Compound  Symmetry  Functional  a-axis length [angstrom]  Unit cell dimension c [angstrom]  Mass density [g cm⁻³]  Average distance from each atom to its closest neighbor [angstrom]  Minimum distance between any two atoms [angstrom]
BAlP<sub>2</sub>  R3m  DFT (PBEsol)  3.507  17.87  2.610  2.078  1.966